WN [P6$_3$/mmc, No. 194], ε$_{biax}$ = -1.5% in the (0001) plane by DFT (PBEsol) => strain component in the direction normal to (0001) 0.882 %
hexagonal Ta$_5$Si$_3$ [P6$_3$/mcm, No. 193] by WC => average DOS within approximately ±0.4 eV of the Fermi level 0.616 states/eV per atom
ZrTiS4 [I-4m2], +2% biaxial strain in the (110) plane by DFT (PBEsol) => cell length a 4.942 angstrom, lattice constant c 10.61 angstrom, mass density 3.429 g/cm³, ⟨d$_{NN}$⟩ 2.430 angstrom, d$_{min}$(Zr–first shell) 2.486 angstrom, longest Zr–X distance (X = first-shell neighbor) 2.529 angstrom
TaWMo2Se8 [Pmm2], +0.75% biaxial strain in the (010) plane by PBE+D3(BJ) => atomic volume 20 Å³ per atom
InCa₂EuN₃ [No. 63] by PBE+U => formation energy from the elements -0.7 eV atom⁻¹
AlGaIn₂O₆ [P6̄m2, no. 187], biaxially strained by -4.5% in the (0001) plane, cell otherwise fixed by GW (G0W0 from PBE) => calculated direct gap E$_g$,dir 4.369 eV
Al$_2$ScYO$_6$ [I-42m, No. 121] by DFT (PBE) => cell length a 5.212 angstrom, lattice constant c 7.353 angstrom, mass density 4.720 g/cm³, ⟨d$_{NN}$⟩ 1.955 angstrom
Nb$_4$HfC$_5$ [R-3m, No. 166], ε$_{biax}$ = -1.2% in the (0001) plane by MACE-MPA-0 (machine-learned potential) => strain-induced change in total energy 5.917 meV per atom, mean in-plane stress (negative in compression) -6.905 GPa
half-Heusler TiPtGe [F-43m], -0.8% biaxial strain in the (001) plane by PBE+SOC (remark: doubtful) => m$_e$* 0.49 m_0
K$_2$ClBr [P4/mmm, No. 123], at a pressure of 3 GPa by RPBE => hole eff. mass (directional harmonic avg.) 1.465 m_0
SrSnBr4 [P4/nmm], at 3 GPa by optB88-vdW => calculated direct gap E$_g$,dir 2.346 eV
LaPb$_2$PS$_6$ [C2/m, No. 12] by PET-MAD-S 1.6 (machine-learned potential) => atomic volume 24 Å³ per atom
AlTi$_3$Ni$_4$ [Im-3m, No. 229] by DFT (PBEsol) => average DOS within approximately ±0.2 eV of the Fermi level 1.155 states/eV per atom
MoW$_2$S$_3$Se$_3$, 2D slab, uniaxially strained in-plane by -1.2%, normal to a shortest lattice vector by HSE06@PBE => calculated direct gap E$_g$,dir 2.385 eV
CuPt-ordered Ga$_2$PAs by r²SCAN+D4 (remark: without LO-TO splitting) => top zone-centre optical mode 362 cm-1
WSeTe, 2D slab by hybrid DFT (HSE06) => calculated direct gap E$_g$,dir 2.006 eV